Calculated properties

Q: What does HSE give for Zn₂TlSb₂ (space group I4cm)?
A: The calculated electronic band gap is 0.00 eV.

Task: estimate the r2SCAN+rVV10, at 0 K, by one route result for Li₃NbSe₄ (space group Pmn2₁).
Answer: spontaneous polarization Ps 53.1 μC/cm²

Task: estimate the r2SCAN+rVV10 result for SmAgS₂ (space group R-3m).
Answer: heat of formation -1.52 eV per atom

Task: estimate the r²SCAN result for LuAgBi2 (space group P4/nmm).
Answer: magnetic moment per atom 0.00 Bohr magnetons per atom